Simulation summary

When the initial uptake of MoOCl4 with no inhibitor on bare Mo(110) vs. amorphous SiO2 with 4.1 F per nm² (at 10 Pa precursor) is calculated with transition-state theory on r2SCAN+rVV10 (no better than guessing on published processes) (remark: this method missed its lab check on sticking probabilities; first steps on ideal surfaces, not a film's selectivity; one patch of a glass that a learned potential made; the limits are for a further step that takes 1 s or no time; the slab has a lower form; this approach missed its lab check on selectivity; uptake on Mo(110) may be too high; uptake on fluorinated SiO2 is rough), the lower limit of the decadic logarithm of the Mo(110)/fluorinated SiO2 uptake rate ratio at 250 °C is 11.4, the lower limit of the decadic logarithm of the Mo(110)/fluorinated SiO2 uptake rate ratio at 400 °C is 9.9, the lower limit of the decadic logarithm of the Mo(110)/fluorinated SiO2 uptake rate ratio at 550 °C is 8.9, the upper bound on log10 of the ratio of the uptake rate on Mo(110) to that on fluorinated SiO2 at 250 °C is 13.8, the upper bound on log10 of the ratio of the uptake rate on Mo(110) to that on fluorinated SiO2 at 400 °C is 14.7 and the upper bound on log10 of the ratio of the uptake rate on Mo(110) to that on fluorinated SiO2 at 550 °C is 15.2.